Calculated properties

VMoTe₄ in P-6m2, No. 187, ε_biax = +0.75% in the (0001) plane / rev-vdW-DF2 / cell length a: 3.585 Å / c-axis lattice parameter: 13.69 Å / crystal density: 7.165 g/cm3 / average nearest-neighbor distance: 2.721 Å / shortest Te–neighbor distance in the first coordination shell: 2.703 Å / longest center-to-vertex distance in the Te coordination polyhedron: 2.740 Å
W₂SrBaO₈ in I-4, No. 82, ε_biax = +0.75% in the (001) plane / DFT-HSE06 / calculated band gap: 5.91 eV
Ga₄As₃Bi in Pmm2, No. 25, ε_biax = -0.75% in the (001) plane / GFN1-xTB (tight binding) / atomic volume: 27.0 Å³ per atom
BiGaPt₂ in Pmmn, No. 59, ε_biax = -1% in the (001) plane / DFT-PBEsol / cell length a: 4.042 Å / unit-cell parameter b: 5.463 Å / c-axis lattice parameter: 7.021 Å / crystal density: 14.33 g/cm3 / average nearest-neighbor distance: 2.605 Å / shortest Pt–neighbor distance in the first coordination shell: 2.530 Å